According to rev-vdW-DF2, the band of the O-H stretch of hydrogen-bonded OH bonded to Si (the higher in wavenumber of 2 such; one mode per cell) at the reacting site after the step O-SiMe3* + ZrCp(NMe2)3 → O-Zr(C5H5)(NMe2)2* + SiMe3(NMe2) (earlier: SiMe3(NMe2) binds at O-H and loses NMe2 as HNMe2) on (101) surface of α-cristobalite SiO2 with 4.9 Q³ silanols/nm² (1.6 nm² cell) (remark: the product may have lower forms) has an average length of the stretching bonds of 0.991 angstrom.